Calculated properties

clean Si(001)-2x1, reaction BH3(g) → BH2* + H* (dissociative adsorption) at the two atoms of one dimer (bare Si and bare Si), 2.36 nm² cell; RPBE//r²SCAN+rVV10 (remark: r2SCAN+rVV10 missed its lab check on barriers); activation barrier (from the adsorbed state): 0.08 eV; transition-state energy (relative to the separated reactants): -1.56 eV; reverse barrier: 0.05 eV